monoclinic BiO6RuSr2 [C2/m, no. 12] was studied in r²SCAN, where its V/N equals 14 A^3/atom. cubic AgInLa2 [Fm-3m, no. 225] was studied in r²SCAN, where its heat of formation equals -0.5 eV per atom. Within r²SCAN, trigonal Al3Ni2Rh [P-3m1, no. 164] is found to have a V/N of 12 A^3/atom. rhombohedral B4Na3Ni4O12 [R3, no. 146] was studied in r2SCAN+U, where its mass density equals 3.37 g/cc and its energy above the lowest-energy combination of other phases equals 129 meV per atom. Within r²SCAN, cubic MgPbRhSc [F-43m, no. 216] is found to have a mass density of 8.18 g/cc, a cohesive energy per atom of 3.91 eV per atom and a N(EF) of 0.505 per eV per atom. Within r²SCAN, trigonal CTaW [P3m1, no. 156] is found to have a heat of formation of -0.4 eV per atom. Within PBE, monoclinic Cl2INa3 [C2/c, no. 15] is found to have a computed bandgap energy of 3.3 eV. Within r2SCAN+U, rhombohedral Cl3LiMn [R3c, no. 161] is found to have a heat of formation of -1.8 eV per atom.